Crystal & Symmetry & System & Method & Remark & Result \\
\hline
ZrSSe & P3m1, #156 & - & r2SCAN+rVV10 & - & formation energy from the elements -1.72 eV/atom \\
ScBi2AlO6 & R3 & - & MACE-MPA-0 (machine-learned potential) & without LO-TO splitting & highest optical phonon frequency at Γ 631 cm⁻¹ \\
Ba3ZrSn2O9 & P4/mmm & -0.5% uniaxial strain along [001] & DFT-PBEsol & - & elastic strain energy 0.329 meV/atom; σ_uniaxial (tensile > 0) -1.318 GPa \\
Sc3InGaN5 & Cm, #8 & +2.4% biaxial strain in the (001) plane & DFT-PBEsol & - & elastic strain energy 13.51 meV/atom; average of the two in-plane principal stresses (tension taken as positive) 7.624 GPa \\